* Ni₃YZn₂ [Cmmm, #65]: DFT (PBEsol) mean density of states in a window of roughly ±0.2 eV centred on EF 0.657 states/eV per atom, G_VRH 61.59 GPa, Hill Young's modulus EH 160.7 GPa, direction-averaged ωp 4.389 eV, ρ0λ averaged over transport directions 10.69 10⁻¹⁶ Ω m², VRH Poisson's ratio 0.304